Calculated properties

At the GGA-PBE level, Pb2MgMoO6 (space group I4/m) ((001) plane strained biaxially by -1%) shows a lattice constant a of 5.589 Å, a lattice constant c of 8.200 Å, a density of 8.176 g/cm³, a mean distance to the nearest neighbour of 2.089 Å, a shortest distance from Mo to its first shell of neighbours of 1.929 Å and a longest distance from Mo to its first shell of neighbours of 1.955 Å.